Formula & Symmetry & Case & Method & Density of states N(E) averaged over approximately E_F ± 0.4 eV [states/eV per atom] \\
\hline
hexagonal Ta4C2SbAs & No. 187 & germanium at the arsenic position, 1 in 4 & hybrid DFT (HSE06) & 0.301 \\